(010)-oriented InGaNAs surface (Cm, no. 8), 3.7 Å film
functional: rev-vdW-DF2
remark: doubtful: it includes the strain energy of another functional's geometry
γ<sub>surf</sub>: 0.34 J m⁻²

VSn<sub>2</sub>S<sub>2</sub>Se<sub>4</sub> (Cm, no. 8)
functional: r2SCAN+D3(BJ)
net spin moment: 0.11 μB per atom

Al₄As₄GaInP₂ (C2/m, #12)
functional: DFT-r2SCAN
average volume per atom: 18.4 Å3/atom

(110)-oriented Y<sub>2</sub>RhPd surface (Fm-3m, no. 225), 9.7 Å film
functional: DFT (LDA)
density of states N(E) averaged over approximately E<sub>F</sub> ± 0.2 eV: 0.562 states/eV per atom

Sc3RhGa3Si2 (P31m), Mg substituting for Sc, 1 in 9
functional: HSE12
density of states N(E) averaged over approximately E<sub>F</sub> ± 0.4 eV: 0.193 states/eV per atom

AgCl, (001) film, about 8 Å thick, with Na for the outermost Ag
functional: DFT-PBEsol
conduction band minimum below the vacuum level: 2.72 eV

(010)-oriented HfNbTi<sub>2</sub>O<sub>8</sub> surface (Cmmm, no. 65), 10.0 Å film
functional: DFT-PBEsol
remark: doubtful
γ<sub>surf</sub>: 0.68 J m⁻²

RuPt<sub>2</sub>Al<sub>4</sub> (R-3m, no. 166)
functional: DFT-r2SCAN
average volume per atom: 15.1 Å3/atom

RuNiCu (Imm2), (010) surface, 5.4 Å film
functional: DFT-PBEsol
density of states N(E) averaged over approximately E<sub>F</sub> ± 0.2 eV: 1.314 states/eV per atom
spin polarization near the Fermi level: -21.42 %
maximum spin magnetic moment on a single atom: 0.713 μ_B

LaCuO<sub>3</sub> (P2<sub>1</sub>/c, no. 14), neutral O vacancy (V<sub>O</sub>) (site 3 of 3), 40-atom cell, from the pure elements
functional: PBEsol+D3
remark: doubtful: it includes the strain energy of another functional's geometry
E<sub>f</sub>: 1.41 eV

(100)-oriented Sr<sub>2</sub>PtZn surface (P2<sub>1</sub>/m, no. 11), 17.3 Å film
functional: PET-OMAD-S (machine-learned potential)
γ<sub>surf</sub>: 0.46 J m⁻²

MgCdSSe (P4/mmm), Ga substituting for Mg, 1 in 8
functional: DFT-PBEsol
ΔE<sub>sub</sub>: 2.17 eV

Y<sub>2</sub>ScInN<sub>4</sub> (C2/m, no. 12), neutral Sc vacancy (V<sub>Sc</sub>) (site 1 of 2), 32-atom cell
functional: DFT-r2SCAN
total spin moment m<sub>s</sub> of the cell: 3 μ_B
maximum spin magnetic moment on a single atom: 0.468 μ_B

(101)-oriented Cr<sub>2</sub>B surface (I4/mcm, no. 140), 8.1 Å film
functional: DFT-PBEsol
γ<sub>surf</sub>: 3.87 J m⁻²

SrO2 (Cmcm), Ca substituting for Sr, 1 in 12
functional: DFT-HSE06
calculated maximum gap around the Fermi energy: 4.457 eV
calculated energy gap between occupied and unoccupied states: 4.457 eV

(100)-oriented NpPd<sub>2</sub>Si<sub>2</sub> surface (I4/mmm, no. 139), 4.0 Å film
functional: PBEsol+SOC
remark: not the ground state
E<sub>vac</sub> − E<sub>F</sub>: 4.22 eV

Sr<sub>4</sub>Pd<sub>3</sub>AuZn<sub>4</sub> (Pm, no. 6)
functional: PET-OMat-S (machine-learned potential)
average volume per atom: 23.3 Å3/atom

Ga3AlN4 (Cm)
functional: DFT (LDA)
remark: doubtful: it includes the strain energy of another functional's geometry
enthalpy of formation: -0.95 eV atom⁻¹

Hf6N5 (C2/m), (110) surface, 9.1 Å film
functional: DFT-PBEsol
E<sub>vac</sub> − E<sub>F</sub>: 3.61 eV

MoCrAs<sub>3</sub>P (Cm, no. 8)
functional: PET-OMat-S (machine-learned potential)
enthalpy of formation: -0.25 eV atom⁻¹

CoPTe (P2<sub>1</sub>3, no. 198)
functional: PET-OMat-S (machine-learned potential)
Voigt–Reuss–Hill shear modulus: 83.24 GPa
aggregate Young's modulus Y (VRH): 203.8 GPa
C11: 260.9 GPa
C12: 54.21 GPa
C44: 72.00 GPa
ν<sub>VRH</sub>: 0.224

(100)-oriented MnCu<sub>4</sub>S<sub>5</sub> surface (I-4, no. 82), 12.1 Å film
functional: DFT-HSE06
calculated band-gap energy: 0.00 eV

(010)-oriented Cd<sub>4</sub>HgS<sub>4</sub>Se surface (Cm, no. 8), 6.2 Å film
functional: DFT-HSE06
conduction band minimum below the vacuum level: 3.90 eV

YMoN<sub>3</sub> (C2/c, no. 15)
functional: DFT-HSE06
calculated minimum direct energy gap: 3.216 eV